compound	symmetry	system	theory	remark	surface formation energy [J/m^2]	experimental value
beta-cobalt	-	(311) slab, 10.4 Å slab	MACE-MPA-0 (machine-learned potential)	-	2.66	Co (Fm-3m): mean surface energy 2.282 J/m² (high temperature, near melting point)
CdSnTe3	R3m	(11-20) surface, 6.5 Å film	DFT (PBE)	-	0.20	-
orthorhombic ZrHfO$_4$	#59	(010) slab, 3.5 Å slab	DFT (PBE)	doubtful: it includes the strain energy of another functional's geometry	0.91	-
rock-salt KCl	Fm-3m	(110) surface, 13.3 Å film	DFT (PBEsol)	-	0.27	KCl (Fm-3m): surface energy 0.11 J/m² (298 K)
monoclinic Ba$_2$BiTaO$_6$	-	(010) slab, 6.0 Å slab	AM05	doubtful: it includes the strain energy of another functional's geometry	0.61	-
Nb3VN4	P-6m2	(11-20) surface, 7.3 Å film	DFT (PBE)	-	2.75	-
L21 ScCu$_2$In	-	(110) slab, 4.5 Å slab	DFT (PBE)	-	1.21	-
monoclinic Ti$_5$NbN$_6$	#12	(100) slab, 13.5 Å slab	DFT (r2SCAN)	doubtful: it includes the strain energy of another functional's geometry	2.84	-
trigonal AlB$_2$P$_2$Sb	#156	(11-20) slab, 3.6 Å slab	DFT (PBE)	-	0.56	-
rock-salt ZrN	Fm-3m	(001) surface, 4.6 Å film	DFT (PBE)	doubtful: it includes the strain energy of another functional's geometry	1.38	-
tetragonal In$_4$GaSb$_5$	#119	(100) slab, 7.0 Å slab	optB88-vdW	doubtful: it includes the strain energy of another functional's geometry	0.51	-
trigonal In$_2$PAs	#156	(11-20) slab, 10.7 Å slab	PBE+D3(BJ)	doubtful: it includes the strain energy of another functional's geometry	0.63	-
B2 nickel monoaluminide	-	(110) slab, 8.0 Å slab	SevenNet-l3i5 (machine-learned potential)	-	1.48	-
tetragonal rutile tin dioxide	-	(001) slab, 6.4 Å slab	DFT (r2SCAN)	doubtful: it includes the strain energy of another functional's geometry	2.00	-
orthorhombic BaSnGe$_2$	#63	(001) slab, 7.8 Å slab	PET-MAD-S 1.6 (machine-learned potential)	-	0.40	-
hexagonal niobium phosphide	#187	(11-20) slab, 6.6 Å slab	MS2	doubtful: it includes the strain energy of another functional's geometry	2.54	-
AlB2-type ScB2	P6/mmm	(11-20) surface, 9.4 Å film	DFT (PBEsol)	-	3.27	-
rhombohedral In$_3$Al$_2$As$_5$	#160	(11-20) slab, 6.3 Å slab	DFT (PBEsol)	-	0.64	-
monoclinic Zn$_4$S$_3$Se	#8	(010) slab, 9.6 Å slab	DFT (PBEsol)	-	0.43	-
orthorhombic nickel diantimonide	#58	(010) slab, 9.4 Å slab	PET-OMat-S (machine-learned potential)	-	0.71	-
chalcopyrite CuGaTe2	I-42d	(110) surface, 4.2 Å film	DFT (r2SCAN)	-	0.32	-
orthorhombic TaW$_3$	#65	(010) slab, 4.5 Å slab	PET-OMat-S (machine-learned potential)	-	2.88	-
trigonal InGaAs$_2$	#156	(11-20) slab, 4.1 Å slab	DFT (PBEsol)	-	0.44	-
MgCd2PAs	P3m1	(11-20) surface, 8.4 Å film	revPBE	doubtful: it includes the strain energy of another functional's geometry	0.43	-